{"formula": "tetragonal tin(II) fluoride", "case": "(001)-oriented surface, thickness t = 8.2 Å", "xc": "PBEsol", "ionization energy [eV]": 5.8}
{"formula": "monoclinic hafnium dioxide", "case": "(001)-oriented surface, thickness t = 5.2 Å", "xc": "PBE", "ionization energy [eV]": 7.1}